Q: What does DD-PBE0 on HSE06 geometries give for Sc on Si's site next to a vacancy of C in 4H-SiC in P63mc (4H polytype, charge 0, spin 1/2, on the hexagonal site of C and the quasi-cubic site of Si, about Cs symmetry, nucleus: Si with 3 C at 1.86 to 1.88 Å, with the most spin)?
A: The site spin magnetisation (Voronoi-cell integration) is 0.314 electrons.

Q: What does r²SCAN+rVV10 on r²SCAN geometries give for an added Co atom in a-Al₃O₃N (defect charge -1, E_F at mid-gap, mean over cells (lowest-energy site in each)) (remark: not checked against measurements; a learned potential made the glass)?
A: The E_sol (ref. bulk Co) is 4.28 eV and the solution energy relative to a free cobalt atom is -0.62 eV.